First-principles data

## CoSi2 in Fm-3m, No. 225, Hf diffusion via vacancies, starting from Hf on Co's site and a vacancy of Co, whose lowest pair has Hf moved to Si's site
optB86b-vdW on r²SCAN geometries results
remark: the same calculation in r2SCAN missed its lab check; a structure wasn't relaxed in its final electronic state; an upper bound
activation energy of diffusion at a fixed vacancy concentration: 1.58 eV

## NbN in P-6m2, No. 187, Na diffusion via vacancies, on Nb's site, paired with a vacancy of Nb, rich limits set by the pure elements or spontaneous vacancies, ignoring other compounds
RPBE on r²SCAN geometries results
remark: the same calculation in r2SCAN missed its lab check; a structure wasn't relaxed in its final electronic state; diffusion in real samples may be far faster
activation energy of diffusion with equilibrium vacancies (Nb-rich): 5.04 eV
activation energy of diffusion with equilibrium vacancies (N-rich): 3.13 eV

## amorphous InGaO_x (In/Ga = 1/5), O atom (neighbours Ga at 1.92 Å (which has 5 O), In at 2.05 Å (6 O), In at 2.08 Å (6 O); H at 2.19 Å; 2.19 Å from the defect) at interstitial H (charge -1; as H on metal; nearest metals Ga at 1.5 Å, In at 2.3 Å, Ga at 2.3 Å, Ga at 3.5 Å and Ga at 3.5 Å)
HSE06 ΔSCF on r²SCAN geometries results
remark: not checked against measurements; a learned potential made the glass; usually not the lowest form at this charge; includes a lasting rearrangement of the glass; without the cell's charged background, about 0.2 eV higher per unit of positive charge
core-level O 1s binding-energy shift (relative to its element's mean in the defect-free film): -0.64 eV

## Ge, substitutional Cr dopant (Cr_Ge), at the measured lattice, charge 0, spin 1, about Td symmetry, nucleus: Ge with 4 Ge at 2.44 to 2.45 Å, 4.01 Å from the atom with the most spin, mean of 12 alike
DD-PBE0 on HSE06 geometries results
remark: may be spin-contaminated
net spin on the atom (in its Voronoi cell): -0.012 electrons

## MgZnO2 in space group Pmc2₁ doped to 1.3×10²¹ cm⁻³ with Nb on the Zn sublattice (6.25% of sites), ordered alloy, periodic array of neutral dopants, at the undoped r2SCAN lattice, no spin-orbit coupling
TASK on r²SCAN geometries results
remark: not checked against measurements
shift of the valence band edge on doping (aligned at the host's cores): -0.047 eV
spectral weight kept by the valence band edge: 87 %
share of the valence band edge on Nb: 0.1 %
spin splitting of the valence band edge (minority minus majority): 0.002 eV
shift of the conduction band edge on doping (aligned at the host's cores): -0.092 eV
spectral weight kept by the conduction band edge: 95 %

## (2,4-dimethylpentadienyl)(ethylcyclopentadienyl)ruthenium adsorbed on bare W(110), coverage 0.88 per nm², intact
r²SCAN+rVV10 results
remark: partly dissociated, with a bond stretched by over 18%
deformation energy of the surface: 0.35 eV
deformation energy of the adsorbate: 9.05 eV
interaction energy of the deformed adsorbate and surface: -13.92 eV

## the reaction cyclo[CH2CH2CH2CH2CH2]* → cyclo[CH2CH2CH2CH2CH]* + H* on Si-terminated Mo5Si3(110)
optB88-vdW//rev-vdW-DF2 results
remark: not checked against measurements
reaction energy (each species adsorbed separately): -0.17 eV

## Ti(0001) with 7.6×10¹⁴ F/cm² on its terrace, etch step *TiF2 + *F → TiF3(g) (the Ti is an adatom, and takes F from the terrace), 1.19 nm² cell
RPBE//r²SCAN+rVV10 results
remark: not checked against measurements; its electronic state is in doubt; r2SCAN+rVV10's magnetism here may be an artefact
reaction energy (to the adsorbed products, before desorption): 0.56 eV

## amorphous GaZnO_x (Ga/Zn = 1/1), O atom (bonded to 2 Ga and 1 Zn; 3.23 Å from the defect) at interstitial H (charge -1; as a hydroxyl; nearest metals Zn at 2.2 Å, Zn at 2.4 Å, Ga at 2.5 Å, Ga at 3.0 Å and Ga at 3.0 Å)
HSE06 on r²SCAN geometries results
remark: such values missed their lab check; a learned potential made the glass; metals trap two of the electrons; includes a lasting rearrangement of the glass
quadrupole coupling C_Q of ¹⁷O: 4.91 MHz

## β-Si3N4(0001) with 6.0 NH2 and 6.0 NH per nm², reaction N-SiH2(NHtBu)* + NH2 → N-SiH(NHtBu)* + NH3 (hydrogen abstraction by a radical; following N-H* + SiH2(NHtBu)2 → N-SiH2(NHtBu)* + tBuNH2; the grafted Si is bonded to one NH of the surface), 1.50 nm² cell
transition-state theory on RPBE//r²SCAN+rVV10 results
remark: not checked against measurements
log10 of the rate of crossing the barrier in s⁻¹ (from the gas at 1 Torr, per free site, 100 °C): 3.1
log10 of the rate of crossing the barrier in s⁻¹ (from the gas at 1 Torr, per free site, 200 °C): 3.1
log10 of the rate of crossing the barrier in s⁻¹ (from the gas at 1 Torr, per free site, 300 °C): 3.2
log10 of the rate of crossing the barrier in s⁻¹ (from the gas at 1 Torr, per free site, 400 °C): 3.2

## Sc-doped polar orthorhombic Hf0.5Zr0.5O2 (Pca2₁) with Sc on 12.5% of cation sites and charge-compensating vacancies on 3.12% of O sites, (111) film at +2% biaxial strain, one quasi-random Hf14Zr14Sc4O62 cell, uniform polarization reversal with the polar and spacer layers swapping roles
HSE06 on r²SCAN+rVV10 geometries results
remark: the polar phase is strongly distorted
computed band gap (at the transition state): 5.3 eV

## wurtzite ZnO in P63mc, Ag on Zn's site next to a vacancy of Zn, in its lowest form at each charge
HSEsol results
remark: not checked against measurements
transition level above valence band (-1/-2): 1.27 eV
pressure coefficient of the transition level's height above the valence band (-1/-2): 25 meV/GPa
pressure coefficient of the transition level's depth below the conduction band (-1/-2): -10 meV/GPa

## Al3Ni2 in P-3m1, No. 164, W diffusion via vacancies, on Ni's site, paired with a vacancy of Ni
DFT-r2SCAN results
remark: not checked against measurements
solute-vacancy binding energy (positive if they attract): 0.92 eV

## amorphous SiO2 with 4.1 F per nm², etch step (*O)SiF3 + CH3F(g) → *OCH3 + SiF4(g) (CH3F breaking the last Si-O back bond; once the site has reacted with 2 HF), at the Si that starts bonded to F at 1.56, F at 1.57, F at 1.57 and O at 1.60 Å, whose 1.60 Å bond breaks, 1.45 nm² cell
transition-state theory on RPBE//r²SCAN+rVV10 results
remark: r2SCAN+rVV10 missed its lab check on barriers; one patch of a glass that a learned potential made; one site of one small amorphous model; the surface is metastable, as it has a lower form
log10 of the rate of crossing the barrier in s⁻¹ (from the gas at 1 Torr, per free site, 25 °C): -57.7
log10 of the rate of crossing the barrier in s⁻¹ (from the gas at 1 Torr, per free site, 250 °C): -32.6
log10 of the rate of crossing the barrier in s⁻¹ (from the gas at 1 Torr, per free site, 600 °C): -19.0
log10 of the rate constant of crossing the barrier in s⁻¹ (from the adsorbed state, 25 °C): -49.9

## surface reaction AlH(CH3)2I* → AlH(CH3)2* + I* over η2-CuAl(001) (Al/Cu termination, b < c < a setting)
harmonic transition-state theory on RPBE//rev-vdW-DF2 results
log10 of the forward rate constant in s⁻¹ (200 °C): 7.1
log10 of the forward rate constant in s⁻¹ (300 °C): 8.0
log10 of the forward rate constant in s⁻¹ (400 °C): 8.6
log10 of the backward rate constant in s⁻¹ (300 °C, per site at unit coverages): 8.3

## [Rh(NH2OH)(H2O)5]3+ cation in aqueous media, octahedral, singlet, ligand bound by 1 amine N, protonated at O on N; ligand, in any protonation state: hydroxylamine
ωB97M-V/SMD//B3LYP-D4 with 12 explicit outer waters results
total intrinsic atomic orbital charge on the outer waters: 0.90 e